Q: What does ωB97M-V//ωB97X-D3(BJ) give for the gas-phase dissociative ionization e⁻ + Mo(NtBu)(NMe2)2 → Mo(NtBu)(NMe2) + NMe2⁺ (rearranged) + 2 e⁻ (remark: not checked against measurements; a ground state's spin is unsure)?
A: The 0 K thermochemical threshold energy is 8.87 eV.

Task: estimate the r2SCAN+rVV10//rev-vdW-DF2 result for Rh(acac)(CO)2 adsorbed on Rh(211) precovered with 7.3 CO per nm² (1.78 nm² cell, acac: acetylacetonate) (remark: the same calculation in rev-vdW-DF2 missed its lab check on clean surfaces; the slab's lower magnetic state isn't used).
Answer: adsorption energy E_ads (negative = bound) -3.10 eV

Q: What does r2SCAN give for boundary diffusion of O in fcc Cu along the Σ11 (332)[1-10] symmetric tilt boundary (remark: this method missed its lab check)?
A: The sum of migration energy along [1-10] and any defect formation energy is 0.28 eV, the sum of migration energy along [11-3] and any defect formation energy is 1.24 eV, the minimum activation energy over directions, referenced to bulk diffusion is -0.32 eV and the difference between grain-boundary and bulk activation energies plus segregation energy (lowest-barrier direction) is -1.31 eV.

Task: estimate the RPBE on r2SCAN geometries result for Li replacing Ru (Li_Ru) in cubic RuTi (Pm-3m, cubic) (Δμi ≤ 0 and vacancy E_f ≥ 0 as the only bounds on the rich limits, no limits from other compounds) (remark: not checked against measurements).
Answer: solution energy of Li under Ru-rich conditions, relative to bulk Li 1.78 eV and solution energy of Li under Ti-rich conditions, relative to bulk Li 0.29 eV

Q: What does r2SCAN give for a Ga atom (bonded to 4 O; 3.54 Å from the defect) at an O vacancy (charge 0; the missing O was bonded to 3 Ga; nearest metals Ga at 1.4 Å, Ga at 1.6 Å, Ga at 2.0 Å, Zn at 3.4 Å and Ga at 3.5 Å) in non-crystalline Ga-Zn oxide of metal composition Ga:Zn = 2:1 (remark: not checked against measurements; a learned potential made the glass; with the core hole its sign may differ)?
A: The Ga 1s BE shift (initial state only) vs. mean Ga BE of the defect-free film is 0.11 eV and the Ga 1s binding energy shift in the initial-state approximation, relative to the same atom without the defect is 0.02 eV.

Q: What does LAK on r2SCAN geometries give for an In atom (bonded to 6 O; 2.85 Å from the defect) at interstitial H (charge -1; as a hydroxyl; nearest metals In at 2.5 Å, In at 2.7 Å, In at 2.8 Å, In at 2.9 Å and In at 2.9 Å) in In2O3 (amorphous) (remark: such values missed their lab check, which had only other elements; a learned potential made the glass; it may ionize in a larger cell; metals trap two of the electrons, and in HSE06 such forms are almost never as stable as charge +1; includes a lasting rearrangement of the glass; the sign means little, as η is near 1)?
A: The C_Q (e²qQ/h) of ¹¹⁵In is 88 MHz.

Q: What does PBEsol on rescaled r2SCAN geometries give for He in an interstitial position (He_i) in hexagonal pentatitanium trisilicide (Ti5Si3) (P63/mcm, hexagonal) (lowest-energy site, He coordinated by 3 Ti, relative to He gas) (remark: not checked against measurements)?
A: The solution energy without ZPE correction is 2.08 eV and the ZPE-corrected solution energy (ZPE from r2SCAN) is 2.16 eV.

Task: estimate the RPBE at r2SCAN's lattice result for N replacing O next to Li replacing Ga (N_O–Li_Ga) in β-gallium sesquioxide (charge +3, at a 4-fold site of Ga and a 3-fold site of O, C1 symmetry, local vibrational mode: the 3rd highest of 3) (remark: its lab check passed, but had no case like this; may lie within the host's longitudinal optical band).
Answer: harmonic wavenumber ν̃ 801 cm^-1

Task: estimate the HSE06 result for interstitial H in amorphous In-Ge oxide (In:Ge = 5:1) (mean over sites, Fermi level at the conduction band minimum, against ½H2) (remark: a learned potential made the glass; not checked against measurements; some of its traps are shallow in r2SCAN, and may ionise in a larger cell).
Answer: formation energy at charge -1 0.75 eV

Task: estimate the PBE0-D3(BJ) on r2SCAN+rVV10 geometries result for the reaction Ga-O + NH3 → Ga-NH2 + H-O of one molecule with one Ga-O bond in amorphous phase of InGaZnO4 (for a representative 1.84 Å bond between the Ga under attack (bound to 4 O) and the leaving-group O (bound to 2 Ga and 1 Zn, at 111° and 113° to the bond)) (remark: a learned potential made the glass).
Answer: calculated zone-center band gap of the bare supercell before adding the molecule 3.24 eV and calculated cell bandgap at the Γ point with the molecule adjacent, prior to reaction 3.15 eV

Task: estimate the r2SCAN result for a Zn atom (bonded to 4 O; 2.68 Å from the defect) at interstitial H (charge -1; as H on metal; nearest metals In at 1.7 Å, Zn at 2.7 Å, Zn at 2.9 Å, Ga at 3.3 Å and Ga at 3.8 Å) in amorphous multicomponent oxide with In, Ga and Zn cations in a mole ratio of 2:3:1 (remark: not checked against measurements; a learned potential made the glass; usually not the lowest form at this charge; includes a lasting rearrangement of the glass; without the cell's charged background, about 0.2 eV higher per unit of positive charge; with the core hole its sign may differ).
Answer: Zn 1s BE shift (initial state only) vs. mean Zn BE of the defect-free film -0.08 eV and Zn 1s binding energy shift in the initial-state approximation, relative to the same atom without the defect -0.16 eV

Q: What does r2SCAN give for Rh replacing Ga (Rh_Ga) in zinc-blende gallium monoarsenide (F-43m, cubic) (charge +2, atom: Ga with 4 As at 2.44 to 2.52 Å, 4.0 Å from the defect)?
A: The net Bader charge on Ga in the ground state is 0.65 e and the shift in the QTAIM atomic charge of Ga from its value in the defect-free crystal is -0.02 e.